Computed values

Formula; Space group; System; Theory; Remark; Result; observed
C15 ZrCo2; Fd-3m; -; DFT-PBE; doubtful; "spin polarisation in the vicinity of the Fermi level -2.63 %; highest spin moment of any atom 0.204 Bohr magnetons"; -
SrVSb2; I4/mmm; using the SrVBi2 cell parameters; DFT-PBEsol; doubtful; spin polarisation in the vicinity of the Fermi level 33.65 %; -
Bi2RuAlO6; P4/mmm; -; DFT-r2SCAN; doubtful; "spin polarisation in the vicinity of the Fermi level -65.60 %; highest spin moment of any atom 0.883 Bohr magnetons"; -
CrNb3S6; P6322; under biaxial strain of +1.5% in the (10-10) plane; DFT-PBEsol; -; "spin polarisation in the vicinity of the Fermi level 59.48 %; highest spin moment of any atom 2.541 Bohr magnetons; direction-averaged in-plane stress σip (positive for tension) 2.881 GPa"; -
MgCr4S8; R3m; uniaxial strain ε = +1.5% along [11-20]; DFT (LDA); -; "spin polarisation in the vicinity of the Fermi level 88.29 %; highest spin moment of any atom 3.076 Bohr magnetons"; -
HfVTi2O8; Cmm2; under biaxial strain of -0.5% in the (100) plane; optB86b-vdW; doubtful; spin polarisation in the vicinity of the Fermi level 91.56 %; -
VW3S7Se; P3m1; using the NbW3S7Se cell parameters; DFT (LDA); doubtful: the smearing may have much effect on the result; "spin polarisation in the vicinity of the Fermi level -1.69 %; highest spin moment of any atom 0.225 Bohr magnetons"; -
Fe3Co4Ni2Si3; P-3m1; -; DFT-PBE; -; "spin polarisation in the vicinity of the Fermi level -49.78 %; highest spin moment of any atom 2.762 Bohr magnetons"; -
BiMnO3; Pm-3m; -; r²SCAN+rVV10; -; "spin polarisation in the vicinity of the Fermi level 39.92 %; highest spin moment of any atom 3.608 Bohr magnetons; energy relative to the R3m phase 111.0 meV atom⁻¹"; BiMnO3 (monoclinic perovskite, C2): ordered moment = 3.2 μB (for Mn, 20 K, neutron powder diffraction)
Mn2PAs; Pmn21; under biaxial strain of -1.5% in the (001) plane; DFT-PBE; -; "spin polarisation in the vicinity of the Fermi level -51.09 %; highest spin moment of any atom 1.610 Bohr magnetons"; -
Co6PtMn; P4/mmm; -; DFT-PBEsol; -; spin polarisation in the vicinity of the Fermi level -17.20 %; -
Ni2In-type Mn2Sn; P63/mmc; -; DFT (LDA); -; "spin polarisation in the vicinity of the Fermi level -31.57 %; highest spin moment of any atom 2.574 Bohr magnetons"; -
La2VCrO6; P4/mmm; -; DFT-PBE; doubtful; spin polarisation in the vicinity of the Fermi level 53.45 %; -
BiFeO3; R3m; -; DFT-PBE; "not the ground state; doubtful"; spin polarisation in the vicinity of the Fermi level -58.46 %; -
VMoSe5; Pm; at 2.5 GPa; DFT-PBE; -; "spin polarisation in the vicinity of the Fermi level 14.95 %; highest spin moment of any atom 1.041 Bohr magnetons"; -
TaVNb2S8; -; 2D form, in-plane strain: -1.2%, biaxial; WC; doubtful; spin polarisation in the vicinity of the Fermi level 24.29 %; -
Sr2FeOsO6; I4/mmm; -; DFT (LDA); -; spin polarisation in the vicinity of the Fermi level 18.30 %; -
Ni2RuGe; Fm-3m; -; PW91; doubtful; "spin polarisation in the vicinity of the Fermi level -12.48 %; highest spin moment of any atom 0.227 Bohr magnetons"; -
NaLiFe2Bi2; P4mm; -; MS2; doubtful; spin polarisation in the vicinity of the Fermi level 15.37 %; -
Ce2CoAgIn; Pmc21; under biaxial strain of +1% in the (100) plane; DFT-PBE; doubtful; spin polarisation in the vicinity of the Fermi level 14.65 %; -
Co3Pd2Ge2Si3; Cmmm; on the lattice of Ru3Pd2Ge2Si3; AM05; -; "spin polarisation in the vicinity of the Fermi level -33.43 %; highest spin moment of any atom 0.551 Bohr magnetons"; -
β-H2CoO2; -; under biaxial strain of -0.8% in the (0001) plane; rev-vdW-DF2; -; "spin polarisation in the vicinity of the Fermi level -99.88 %; highest spin moment of any atom 2.610 Bohr magnetons; energy difference ΔE with respect to the unstrained lattice 0.355 meV atom⁻¹; direction-averaged in-plane stress σip (positive for tension) -1.320 GPa"; -
MgNiFe4O8; R3m; +3.38% shear, axes [11-20] and [0001]; DFT-PBE; -; "spin polarisation in the vicinity of the Fermi level -12.25 %; highest spin moment of any atom 3.859 Bohr magnetons; shear stress component 1.584 GPa"; -
cubic perovskite CaRuO3; -; -; DFT-PBE; -; "spin polarisation in the vicinity of the Fermi level -4.83 %; highest spin moment of any atom 0.980 Bohr magnetons"; -
HfTi2VS8; P2/m; -; DFT-PBEsol; -; "spin polarisation in the vicinity of the Fermi level 42.18 %; highest spin moment of any atom 0.800 Bohr magnetons"; -
Mn2Co2N; Cmmm; uniaxial strain ε = +1% along [100]; DFT-PBE; doubtful; spin polarisation in the vicinity of the Fermi level 26.79 %; -
W4VN5; I4/m; at 4.5 GPa; DFT-PBE; -; spin polarisation in the vicinity of the Fermi level 55.27 %; -
cubic SrRuO3; Pm-3m; at 7.5 GPa; DFT-PBEsol; -; "spin polarisation in the vicinity of the Fermi level 8.90 %; highest spin moment of any atom 0.530 Bohr magnetons"; SrRuO3 (perovskite, Pnma) at ambient pressure: ordered moment = 1.4 μB (for Ru, neutron diffraction)
Mn3Co6Ga2Sb; P-3m1; -; DFT-r2SCAN; doubtful: the average over energy may be far from the value at the Fermi level itself, and can even change the other way; spin polarisation in the vicinity of the Fermi level 14.99 %; -
Fe3CoPdAu; Amm2; -; DFT-PBEsol; doubtful; spin polarisation in the vicinity of the Fermi level -54.26 %; -
Sr2TiRuO6; I4/m; under biaxial strain of -1.2% in the (100) plane; DFT-PBE; -; "spin polarisation in the vicinity of the Fermi level -74.74 %; highest spin moment of any atom 1.365 Bohr magnetons; energy difference ΔE with respect to the unstrained lattice 3.813 meV atom⁻¹; direction-averaged in-plane stress σip (positive for tension) -3.982 GPa"; -
VSnS4; -; sheet, on the lattice of VSnSe4; vdW-DF-cx; doubtful; "spin polarisation in the vicinity of the Fermi level 62.98 %; highest spin moment of any atom 0.792 Bohr magnetons"; -